First-principles data

Compound, Space group, Theory, Result
Ti₅Nb₅P₆ (titanium niobium phosphide), Amm2, DFT (r2SCAN), mean net atomic charge of Ti from Bader analysis 1.19 e; mean net atomic charge of Nb from Bader analysis 0.88 e; mean net atomic charge of P from Bader analysis -1.72 e
MgZr₃Mn₂ intermetallic, P4/mmm, DFT (r2SCAN), EFG tensor eigenvalue Vzz for Mg -1.53 ×10²¹ V/m²; electric field gradient asymmetry η at the magnesium nucleus 0.00; Mg quadrupolar coupling constant CQ (absolute value) 7.37 MHz; maximum magnesium nuclear quadrupole resonance (NQR) frequency 2.21 MHz; EFG tensor eigenvalue Vzz for Mn -2.12 ×10²¹ V/m²; electric field gradient asymmetry η at the manganese nucleus 0.00
BaCa₃Br₈ (barium calcium bromide), R3̄m, r2SCAN+rVV10, minimum calcium–bromine bond distance d_min 2.89 Å; minimum barium–bromine bond distance d_min 3.17 Å
Rb₂GdTbS₄ (rubidium gadolinium terbium sulfide), P3̄m1, r2SCAN+rVV10, average electron effective mass 0.64 m₀